r²SCAN gives an In atom (bonded to 5 O and 1 H; to 6 O without the defect; 1.87 Å from the defect) at interstitial H (charge -1; as H on metal; nearest metals Ga at 1.8 Å, In at 1.9 Å, Ga at 2.2 Å, Ga at 3.2 Å and Ga at 3.3 Å) in amorphous In-Ga-Zn oxide (In:Ga:Zn = 1:4:1) (remark: such values missed their lab check, which had only other elements; a learned potential made the glass; usually not the lowest form at this charge; includes a lasting rearrangement of the glass) a ¹¹⁵In NMR quadrupolar coupling parameter C_Q of -161 MHz and a quadrupolar asymmetry parameter η_Q of 0.71.
HSE06 on r²SCAN geometries predicts that an In atom (with a share of the trapped electrons; neighbours O at 2.16, 2.19 and 2.40 Å; H at 2.00 Å; nearest metal In at 2.84 Å; 1.63 Å from the defect) at an O vacancy holding one H (charge -1; as H on metal; the missing O was bonded to 3 In and 1 Zn; nearest metals In at 1.6 Å, In at 2.0 Å, Zn at 2.3 Å, In at 2.7 Å and In at 3.6 Å) in amorphous In-Zn oxide (In:Zn = 1:3) (remark: such values missed their lab check, which had only other elements; a learned potential made the glass; it may ionize in a larger cell; metals trap two of the electrons, and in HSE06 such forms are almost never as stable as charge +1) has a ¹¹⁵In NMR quadrupolar coupling parameter C_Q of -300 MHz and a quadrupolar asymmetry parameter η_Q of 0.82.
r²SCAN gives an In atom (bonded to 5 O at 2.06 to 2.26 Å) in In-Zn-O in the amorphous phase (In:Zn at. ratio 1:5) (defect-free, quenched sample 4) (remark: such values missed their lab check, which had only other elements; a learned potential made the glass) a ¹¹⁵In NMR quadrupolar coupling parameter C_Q of 120 MHz and a quadrupolar asymmetry parameter η_Q of 0.44.
LAK on r²SCAN geometries predicts that an In atom (with a share of the trapped electrons; neighbours O at 2.16, 2.18, 2.25, 2.44 and 2.52 Å; nearest metal In at 3.24 Å; 2.05 Å from the defect) at an O vacancy (charge 0; the missing O was bonded to 4 In; nearest metals In at 1.8 Å, In at 2.0 Å, In at 2.4 Å, In at 2.6 Å and In at 3.3 Å) in In-Ga-O in the amorphous phase (In:Ga at. ratio 3:1) (remark: such values missed their lab check, which had only other elements; a learned potential made the glass; it may ionize in a larger cell) has a ¹¹⁵In NMR quadrupolar coupling parameter C_Q of 283 MHz and a quadrupolar asymmetry parameter η_Q of 0.15.
LAK on r²SCAN geometries gives an In atom (bonded to 5 O; 3.16 Å from the defect) at interstitial H (charge -1; as H on metal; nearest metals In at 1.8 Å, In at 1.8 Å, In at 3.2 Å, In at 3.5 Å and In at 3.6 Å) in amorphous In-Zn oxide (In:Zn = 2:1) (remark: such values missed their lab check, which had only other elements; a learned potential made the glass; usually not the lowest form at this charge; includes a lasting rearrangement of the glass) a ¹¹⁵In NMR quadrupolar coupling parameter C_Q of -211 MHz.
LAK on r²SCAN geometries gives an In atom (bonded to 5 O; 3.75 Å from the defect) at an O vacancy (charge 0; the missing O was bonded to 1 In and 3 Zn; nearest metals In at 1.4 Å, Zn at 1.9 Å, Zn at 2.0 Å, Zn at 2.2 Å and Zn at 3.2 Å) in amorphous In-Ga-Zn-O (In:Ga:Zn = 2:1:3) (remark: such values missed their lab check, which had only other elements; a learned potential made the glass; the sign means little, as η is near 1) a ¹¹⁵In NMR quadrupolar coupling parameter C_Q of -145 MHz.
LAK on r²SCAN geometries gives an In atom (bonded to 6 O; 3.75 Å from the defect) at an O vacancy holding two H (charge 0; as two H on metals; the missing O was bonded to 2 In and 1 Ga; nearest metals In at 1.8 Å, Ga at 2.0 Å, In at 2.9 Å, Zn at 3.1 Å and In at 3.3 Å) in amorphous In-Ga-Zn oxide (In:Ga:Zn = 3:1:1) (remark: such values missed their lab check, which had only other elements; a learned potential made the glass; includes a lasting rearrangement of the glass) a ¹¹⁵In NMR quadrupolar coupling parameter C_Q of 136 MHz.
LAK on r²SCAN geometries gives an In atom (with a share of the trapped electrons; neighbours O at 2.06, 2.13, 2.25 and 2.27 Å; nearest metal Zn at 3.18 Å; 1.96 Å from the defect) at an O vacancy with one H 3.2 Å away (charge -1; as H on metal; the missing O was bonded to 1 In, 1 Ga and 1 Zn; the metals nearest to the vacant site are In at 1.7 Å, In at 2.0 Å, In at 2.3 Å, Zn at 2.3 Å and Zn at 3.7 Å) in amorphous In-Ga-Zn oxide (In:Ga:Zn = 5:1:6) (remark: such values missed their lab check, which had only other elements; a learned potential made the glass; the structure isn't a minimum in HSE06; metals trap two of the electrons, and in HSE06 such forms are almost never as stable as charge +1) a ¹¹⁵In NMR quadrupolar coupling parameter C_Q of 249 MHz and a quadrupolar asymmetry parameter η_Q of 0.61.
r²SCAN gives an In atom (with a share of the trapped electrons; neighbours O at 2.16, 2.19 and 2.28 Å; nearest metal In at 2.95 Å; 2.47 Å from the defect) at interstitial H (charge -1; as a hydroxyl; nearest metals Zn at 2.4 Å, In at 2.5 Å, In at 2.5 Å, Ga at 2.7 Å and Ga at 2.7 Å) in amorphous In-Ga-Zn oxide (In:Ga:Zn = 2:3:1) (remark: such values missed their lab check, which had only other elements; a learned potential made the glass; metals trap two of the electrons, and in HSE06 such forms are almost never as stable as charge +1) a ¹¹⁵In NMR quadrupolar coupling parameter C_Q of -309 MHz and a quadrupolar asymmetry parameter η_Q of 0.61.
LAK on r²SCAN geometries gives an In atom (bonded to 6 O; 2.87 Å from the defect) at interstitial H (charge +1; as a hydroxyl; nearest metals Zn at 2.3 Å, In at 2.7 Å, Zn at 2.8 Å, In at 2.9 Å and Zn at 3.0 Å) in In-Zn-O in the amorphous phase (In:Zn at. ratio 1:2) (remark: such values missed their lab check, which had only other elements; a learned potential made the glass; includes a lasting rearrangement of the glass) a ¹¹⁵In NMR quadrupolar coupling parameter C_Q of 163 MHz.
LAK on r²SCAN geometries gives an In atom (bonded to 5 O; to 6 O without the defect; 2.43 Å from the defect) at an O vacancy (charge 0; the missing O was bonded to 2 In, 1 Ga and 1 Zn; nearest metals In at 1.7 Å, Ga at 1.8 Å, Zn at 2.2 Å, In at 2.4 Å and In at 3.4 Å) in amorphous In-Ga-Zn-O (In:Ga:Zn = 3:2:1) (remark: such values missed their lab check, which had only other elements; a learned potential made the glass) a ¹¹⁵In NMR quadrupolar coupling parameter C_Q of -261 MHz.
HSE06 on r²SCAN geometries gives an In atom (bonded to 6 O; 2.68 Å from the defect) at interstitial H (charge +1; as a hydroxyl; nearest metals Ga at 2.3 Å, In at 2.7 Å, In at 2.7 Å, In at 2.9 Å and In at 2.9 Å) in amorphous In-Ga-Zn-O (In:Ga:Zn = 3:1:2) (remark: such values missed their lab check, which had only other elements; a learned potential made the glass; includes a lasting rearrangement of the glass) a ¹¹⁵In NMR quadrupolar coupling parameter C_Q of 215 MHz.
r²SCAN predicts that an In atom (bonded to 6 O; 3.83 Å from the defect) at interstitial H (charge -1; as H on metal; nearest metals In at 1.7 Å, In at 2.3 Å, Ga at 3.0 Å, In at 3.1 Å and Ga at 3.1 Å) in In-Ga-O in the amorphous phase (In:Ga at. ratio 1:2) (remark: such values missed their lab check, which had only other elements; a learned potential made the glass; usually not the lowest form at this charge) has a ¹¹⁵In NMR quadrupolar coupling parameter C_Q of -254 MHz and a quadrupolar asymmetry parameter η_Q of 0.22.
HSE06 on r²SCAN geometries gives an In atom (bonded to 5 O at 2.06 to 2.39 Å) in amorphous In-Ga-Zn-O (In:Ga:Zn = 2:1:2) (defect-free, quenched sample 5) (remark: such values missed their lab check, which had only other elements; a learned potential made the glass; the sign means little, as η is near 1) a ¹¹⁵In NMR quadrupolar coupling parameter C_Q of -326 MHz.
LAK on r²SCAN geometries gives an In atom (bonded to 6 O; 3.27 Å from the defect) at interstitial H (charge -1; as a hydroxyl; nearest metals In at 2.7 Å, In at 2.8 Å, Zn at 2.9 Å, In at 3.2 Å and In at 3.3 Å) in amorphous In-Ga-Zn-O (In:Ga:Zn = 10:1:1) (remark: such values missed their lab check, which had only other elements; a learned potential made the glass; it may ionize in a larger cell; metals trap two of the electrons, and in HSE06 such forms are almost never as stable as charge +1) a ¹¹⁵In NMR quadrupolar coupling parameter C_Q of 234 MHz.
r²SCAN predicts that an In atom (bonded to 6 O; 2.66 Å from the defect) at interstitial H (charge -1; as a hydroxyl; nearest metals In at 2.6 Å, In at 2.7 Å, In at 2.7 Å, In at 3.0 Å and In at 3.1 Å) in amorphous In-Ga-Zn oxide (In:Ga:Zn = 4:1:1) (remark: such values missed their lab check, which had only other elements; a learned potential made the glass; it may ionize in a larger cell; metals trap two of the electrons, and in HSE06 such forms are almost never as stable as charge +1) has a ¹¹⁵In NMR quadrupolar coupling parameter C_Q of -135 MHz and a quadrupolar asymmetry parameter η_Q of 0.81.
r²SCAN gives an In atom (bonded to 5 O; 3.25 Å from the defect) at an O vacancy holding one H (charge -1; as H on metal; the missing O was bonded to 1 In and 2 Ga; nearest metals In at 1.7 Å, Ga at 1.9 Å, Ga at 2.4 Å, In at 3.2 Å and Ga at 3.4 Å) in amorphous In-Ga oxide (In:Ga = 2:1) (remark: such values missed their lab check, which had only other elements; a learned potential made the glass; it may ionize in a larger cell; metals trap two of the electrons, and in HSE06 such forms are almost never as stable as charge +1) a ¹¹⁵In NMR quadrupolar coupling parameter C_Q of -175 MHz and a quadrupolar asymmetry parameter η_Q of 0.24.
LAK on r²SCAN geometries predicts that an In atom (bonded to 5 O; 3.54 Å from the defect) at an O vacancy (charge 0; the missing O was bonded to 1 Ga and 3 Zn; nearest metals Ga at 1.4 Å, Zn at 1.7 Å, Zn at 1.8 Å, Zn at 2.5 Å and Zn at 3.5 Å) in amorphous In-Ga-Zn oxide (In:Ga:Zn = 1:3:6) (remark: such values missed their lab check, which had only other elements; a learned potential made the glass; the sign means little, as η is near 1) has a ¹¹⁵In NMR quadrupolar coupling parameter C_Q of -140 MHz.
r²SCAN predicts that an In atom (bonded to 6 O at 2.00 to 2.31 Å) in In-Ga-O in the amorphous phase (In:Ga at. ratio 1:1) (defect-free, quenched sample 8) (remark: such values missed their lab check, which had only other elements; a learned potential made the glass) has a ¹¹⁵In NMR quadrupolar coupling parameter C_Q of -294 MHz and a quadrupolar asymmetry parameter η_Q of 0.06.
HSE06 on r²SCAN geometries gives an In atom (bonded to 6 O; 2.73 Å from the defect) at an O vacancy holding two H (charge +2; as one H on metal and a hydroxyl; the missing O was bonded to 2 In and 1 Zn; nearest metals Zn at 1.9 Å, In at 2.3 Å, In at 2.5 Å, Zn at 2.7 Å and In at 3.4 Å) in In-Zn-O in the amorphous phase (In:Zn at. ratio 5:1) (remark: such values missed their lab check, which had only other elements; a learned potential made the glass) a ¹¹⁵In NMR quadrupolar coupling parameter C_Q of 210 MHz.
HSE06 on r²SCAN geometries predicts that an In atom (bonded to 6 O; to 5 O without the defect; 2.98 Å from the defect) at interstitial H (charge +1; as a hydroxyl; nearest metals In at 2.7 Å, Zn at 2.9 Å, In at 3.0 Å, Zn at 3.0 Å and In at 3.0 Å) in amorphous In-Ga-Zn oxide (In:Ga:Zn = 2:2:1) (remark: such values missed their lab check, which had only other elements; a learned potential made the glass; includes a lasting rearrangement of the glass) has a ¹¹⁵In NMR quadrupolar coupling parameter C_Q of -195 MHz.
LAK on r²SCAN geometries predicts that an In atom (bonded to 6 O; 3.64 Å from the defect) at an O vacancy with one H 3.1 Å away (charge -1; as H on metal; the missing O was bonded to 1 In, 2 Ga and 1 Zn; the metals nearest to the vacant site are Zn at 1.6 Å, In at 2.0 Å, Ga at 2.3 Å, In at 3.2 Å and Ga at 3.4 Å) in low-density amorphous structure of InGaZnO4 at 5.24 grams per cubic centimetre (remark: such values missed their lab check, which had only other elements; a learned potential made the glass; it may ionize in a larger cell; metals trap two of the electrons, and in HSE06 such forms are almost never as stable as charge +1) has a ¹¹⁵In NMR quadrupolar coupling parameter C_Q of 266 MHz.
LAK on r²SCAN geometries predicts that an In atom (bonded to 5 O; to 6 O without the defect; 2.37 Å from the defect) at an O vacancy (charge +2; the missing O was bonded to 4 In; nearest metals In at 2.4 Å, In at 2.4 Å, In at 2.4 Å, In at 2.5 Å and In at 3.1 Å) in amorphous In2O3 (remark: such values missed their lab check, which had only other elements; a learned potential made the glass) has a ¹¹⁵In NMR quadrupolar coupling parameter C_Q of -387 MHz.
r²SCAN predicts that an In atom (bonded to 4 O; 3.02 Å from the defect) at interstitial H (charge +1; as a hydroxyl; nearest metals Zn at 2.6 Å, In at 2.7 Å, In at 3.0 Å, In at 3.0 Å and In at 3.0 Å) in amorphous In-Ga-Zn-O (In:Ga:Zn = 2:1:1) (remark: such values missed their lab check, which had only other elements; a learned potential made the glass; includes a lasting rearrangement of the glass) has a ¹¹⁵In NMR quadrupolar coupling parameter C_Q of 246 MHz and a quadrupolar asymmetry parameter η_Q of 0.30.
HSE06 on r²SCAN geometries gives an In atom (with a share of the trapped electrons; neighbours O at 2.10, 2.12, 2.26 and 2.57 Å; nearest metal Ga at 2.72 Å; 1.48 Å from the defect) at an O vacancy with one H 3.3 Å away (charge -1; as H on metal; the missing O was bonded to 2 Ga and 1 Zn; the metals nearest to the vacant site are In at 1.5 Å, Ga at 1.8 Å, Zn at 2.1 Å, In at 3.2 Å and Ga at 3.3 Å) in amorphous In-Ga-Zn-O (In:Ga:Zn = 1:2:1) (remark: such values missed their lab check, which had only other elements; a learned potential made the glass; metals trap two of the electrons, and in HSE06 such forms are almost never as stable as charge +1) a ¹¹⁵In NMR quadrupolar coupling parameter C_Q of -368 MHz and a quadrupolar asymmetry parameter η_Q of 0.62.
HSE06 on r²SCAN geometries predicts that an In atom (bonded to 5 O; 3.35 Å from the defect) at interstitial H (charge -1; as H on metal; nearest metals Zn at 1.7 Å, Ga at 1.7 Å, Zn at 2.6 Å, Ga at 3.2 Å and In at 3.3 Å) in amorphous In-Ga-Zn oxide (In:Ga:Zn = 1:1:2) (remark: such values missed their lab check, which had only other elements; a learned potential made the glass; usually not the lowest form at this charge; includes a lasting rearrangement of the glass) has a ¹¹⁵In NMR quadrupolar coupling parameter C_Q of 224 MHz.
r²SCAN gives an In atom (bonded to 5 O; 2.30 Å from the defect) at an O vacancy (charge +2; the missing O was bonded to 2 In and 2 Zn; nearest metals In at 2.3 Å, In at 2.5 Å, Zn at 2.5 Å, Zn at 2.7 Å and Zn at 2.8 Å) in amorphous In-Ga-Zn-O (In:Ga:Zn = 5:1:3) (remark: such values missed their lab check, which had only other elements; a learned potential made the glass; includes a lasting rearrangement of the glass; the sign means little, as η is near 1) a ¹¹⁵In NMR quadrupolar coupling parameter C_Q of 189 MHz and a quadrupolar asymmetry parameter η_Q of 0.92.